Calculated properties

NbVO5 (#40), +1.2% equibiaxial strain in (001) by DFT (PBEsol) → lowest zone-center optical phonon frequency (negative if imaginary) 35.60 cm^-1, orientationally averaged electronic relative permittivity εr,∞ 3.675, directionally averaged long-wavelength refractive index 1.917
H5NCl2 (Imm2) by r2SCAN+D3(BJ) → lowest zone-center optical phonon frequency (negative if imaginary) 91.24 cm^-1
L12 TiPd3 (#221), +2% biaxial strain in (001), no Poisson relaxation by WC → lowest zone-center optical phonon frequency (negative if imaginary) 122.0 cm^-1
CsY2TlS4 (P-6m2), on the lattice of CsY2TlSe4 by MACE-MPA-0 (machine-learned potential) → lowest zone-center optical phonon frequency (negative if imaginary) 16.61 cm^-1
TiSeHI (#160) by r2SCAN+D3(BJ) → lowest zone-center optical phonon frequency (negative if imaginary) 107.1 cm^-1
hexagonal InGaO3 (P63/mmc) by r2SCAN+D4 → lowest zone-center optical phonon frequency (negative if imaginary) 87.27 cm^-1, orientationally averaged electronic relative permittivity εr,∞ 4.071, directionally averaged long-wavelength refractive index 2.018, optical birefringence (extraordinary minus ordinary) -0.016
Mg2Cd2Hg2TeS5 (C2), -1.5% uniaxial strain along [010] by DFT (PBEsol) → lowest zone-center optical phonon frequency (negative if imaginary) 20.83 cm^-1
InHgBi2P2 (#6), at the lattice parameters of InHgBi2As2 by DFT (PBEsol) → lowest zone-center optical phonon frequency (negative if imaginary) 41.23 cm^-1
Sr2FeAgO6 (#148) by DFT (PBEsol) → lowest zone-center optical phonon frequency (negative if imaginary) 32.54 cm^-1
CaPbScIn (#216) by SOGGA → lowest zone-center optical phonon frequency (negative if imaginary) 98.95 cm^-1
NaSbOCl4 (#12) by SevenNet-0+D3(BJ) (machine-learned potential) → lowest zone-center optical phonon frequency (negative if imaginary) -62.65 cm^-1
Cs2LiInF6 (P-3m1), +1.5% shear strain between [11-20] and [0001] by PET-OMAD-S (machine-learned potential) → lowest zone-center optical phonon frequency (negative if imaginary) 39.01 cm^-1
ordered Sr0.5Ca0.5O (#123) by DFT (PBEsol) → lowest zone-center optical phonon frequency (negative if imaginary) 135.0 cm^-1, Tr(κL)/3 at room temperature 6.246 W/m-K, lattice thermal conductivity perpendicular to the c axis at room temperature 6.338 W/m-K, c-axis phonon thermal conductivity κph at room temperature 6.062 W/m-K, direction-averaged lattice contribution to the thermal conductivity at room temperature with every element isotopically pure 6.270 W/m-K
Zr6Ta3Ir2Rh (#65) by DFT (PBEsol) → lowest zone-center optical phonon frequency (negative if imaginary) 38.16 cm^-1
W3Fe5 (#123), external pressure of 1.5 GPa by DFT (PBEsol) → lowest zone-center optical phonon frequency (negative if imaginary) 82.64 cm^-1
Al2B3P4Sb (#160) by PET-OMAD-S (machine-learned potential) → lowest zone-center optical phonon frequency (negative if imaginary) 71.92 cm^-1